Computed values

When grain-boundary diffusion of H along the (10-11)[1-210] symmetric tilt boundary of hcp Ru is calculated with DFT (r2SCAN) (remark: this method missed its lab check), the excess energy of H on a substitutional site over the most favorable H configuration there is 1.56 eV and the excess energy of H on an interstitial site over the most favorable H configuration there is 0.00 eV.